Formula	Space group	Case	Theory	Result
Pt7Li	Fm-3m	Cu on the Pt site (next to 2 Li and 10 Pt), 1 out of 28	GGA-PBEsol	density of states within about 0.4 eV of the Fermi energy 0.948 states/eV per atom
PtZrSiGe	Pmn21	-	optB88-vdW	density of states within about 0.4 eV of the Fermi energy 0.400 states/eV per atom
PbSiGe2	R3m	neutral Ge vacancy (next to 3 Pb and 1 Si), 28 atoms/cell	GGA-PBEsol	density of states within about 0.4 eV of the Fermi energy 0.253 states/eV per atom
HfGe	P-3m1	As on the Ge site, doped with 25% arsenic	GGA-PBEsol	density of states within about 0.4 eV of the Fermi energy 0.691 states/eV per atom
IrLaP	I41md	As on the P site, 1 out of 10	GGA-PBEsol	density of states within about 0.4 eV of the Fermi energy 0.605 states/eV per atom
B1 indium(III) nitride	-	neutral C in an interstitial position, 32 atoms/cell	DFT-LDA	density of states within about 0.4 eV of the Fermi energy 0.127 states/eV per atom
ordered Mo0.25W0.75Te2	Pm	-	rev-vdW-DF2	density of states within about 0.4 eV of the Fermi energy 0.296 states/eV per atom
ordered Si1.5Ge0.5C	I-4m2	N on the C site, 1 out of 10	GGA-PBEsol	density of states within about 0.4 eV of the Fermi energy 0.218 states/eV per atom
Fe2Si	Fmmm	-	r²SCAN	density of states within about 0.4 eV of the Fermi energy 0.693 states/eV per atom; spin polarization P close to the Fermi level -24.36 %; highest spin magnetic moment among all atomic sites 1.782 μB
Cu2CeSiGe	I4mm	-	r²SCAN	density of states within about 0.4 eV of the Fermi energy 0.494 states/eV per atom; spin polarization P close to the Fermi level 50.19 %; highest spin magnetic moment among all atomic sites 0.831 μB
Al4V7TiC4	Pm	Nb on the vanadium site (site 7 of 7), doped with 7.14% niobium	optB88-vdW	density of states within about 0.4 eV of the Fermi energy 0.531 states/eV per atom
TiNiSi2	P4/mmm	Zr substituting for Ti, 25% Zr	GGA-PBE	density of states within about 0.4 eV of the Fermi energy 0.486 states/eV per atom